First-principles data

We ran HSE06 on Sn3Nb4O16 in Immm and found that its net magnetic moment μ is 0.00 μB/atom.
We ran r2SCAN on ordered Mg0.5Zn0.5P2 in No. 14 and found that its net magnetic moment μ is 0.00 μB/atom.
We ran r2SCAN on Ra5Hf12N18 in No. 162 and found that its net magnetic moment μ is 0.00 μB/atom.
When RbBiO2 in No. 15 is calculated with r2SCAN, the net magnetic moment μ is 0.00 μB/atom.
When MgS in No. 160 is calculated with r2SCAN, the net magnetic moment μ is 0.00 μB/atom.
We ran r2SCAN on YTa26C27 in No. 225 and found that its net magnetic moment μ is 0.00 μB/atom.
When PrRh4B4 in No. 137 is calculated with r2SCAN (remark: 4f moments left out), the net magnetic moment μ is 0.00 μB/atom.
When Y2MoO5 in C2/m is calculated with r2SCAN, the net magnetic moment μ is 0.00 μB/atom.
We ran r2SCAN on Rb2BaAu4 in Immm and found that its net magnetic moment μ is 0.00 μB/atom.
We ran r2SCAN+rVV10 on RaB2O4 in No. 148 and found that its net magnetic moment μ is 0.00 μB/atom.
We ran r2SCAN on TcCu49Ge6 in No. 6 and found that its net magnetic moment μ is 0.00 μB/atom.
When Tb3Ni4P4 in Immm is calculated with r2SCAN (remark: 4f moments left out), the net magnetic moment μ is 0.00 μB/atom.
When BaZr3N4 in R-3m is calculated with r2SCAN, the net magnetic moment μ is 0.00 μB/atom.
When TiTa2W3Re4 in R-3m is calculated with r2SCAN, the net magnetic moment μ is 0.00 μB/atom.
We ran r2SCAN on Ag2UO4 in Cmce and found that its net magnetic moment μ is 0.00 μB/atom.
We ran r2SCAN+U on SrNiTeO6 in No. 149 and found that its net magnetic moment μ is 0.00 μB/atom.